Computed values

We ran r2SCAN with spin–orbit coupling on uranyl dihydroxide (#61) and found that its hole-band spin splitting is 0.00 meV, its VB spin-splitting coefficient α is 0.00 eV Å, its spin-orbit-induced spin splitting in the conduction band is 0.00 meV and its k-linear conduction-band spin-splitting coefficient is 0.00 eV Å.
When Rh3Nb2Ta (#123) is calculated with r2SCAN meta-GGA, the Ta-5d N(E_F) per eV per Ta atom is 0.90, the Nb-4d N(E_F) per eV per Nb atom is 0.95 and the Rh-4d N(E_F) per eV per Rh atom is 0.40.